Calculated properties

r2SCAN meta-GGA gives Ge1 La1 Ru1 [No. 129] (relaxed using the r2SCAN functional) an a-axis ρ₀λ figure of merit in the constant-mean-free-path approximation of 17.7 ×10⁻¹⁶ Ω m², a ρ₀λ product along c (constant mean free path approximation) of 13.5 ×10⁻¹⁶ Ω m² and a resistivity times electron mean free path (same λ for all states, from the directional mean of the conductivity) of 16.0 ×10⁻¹⁶ Ω m².